compound; space group; case; theory; remark; substitution energy [eV]
ScPt2Ag; I4/mmm; Cu substituting for Ag, 1 in 8; HSE06; -; -0.33
Ga3BAs4; P1; Si substituting for B, 1 in 4; r²SCAN; -; -0.17
Ga3AlN3P; R3m, rhombohedral; O(N), site fraction 1/12; PBEsol+D3(BJ); doubtful: it includes the strain energy of another functional's geometry; -1.87
CoPtNi2Al4; P4mm, tetragonal; Ir(Co), site fraction 1/4; PET-OMat-S (machine-learned potential); -; -0.66
chalcopyrite CuInS2; -; Se(Cu), site fraction 1/8; SCAN+rVV10; doubtful: it includes the strain energy of another functional's geometry; 2.42
BaSF; C2/m; La substituting for Ba, 1 in 8; MACE-MPA-0+D3(BJ) (machine-learned potential); -; -0.64
TiCr2; Fd-3m; Ag substituting for Ti, 1 in 8; r²SCAN; -; 2.45
Ti5RuAlC3; R3m; Si substituting for C (site 3 of 3), 1 in 12; PET-OMat-S (machine-learned potential); -; 3.40
TiPt4Pd3Si8; Pm, monoclinic; Co(Pt) (site 3 of 4), site fraction 1/8; TM; doubtful: it includes the strain energy of another functional's geometry; 0.43
GaAs; P42/mnm; Bi substituting for As, 1 in 16; r²SCAN; -; 1.26
ordered In0.6Al0.4As0.2Sb0.8; C2, monoclinic; P(Sb) (site 3 of 4), site fraction 1/12; LDA; doubtful: it includes the strain energy of another functional's geometry; -0.45
pyrite-type GeN2; -; P(N), site fraction 1/16; PBEsol; -; 2.38